Simulation summary

crystal	symmetry	method	formation energy [eV atom⁻¹]
scandium uranium copper silicide (Sc3UCu8Si8)	I4mm	DFT-PBEsol	-0.43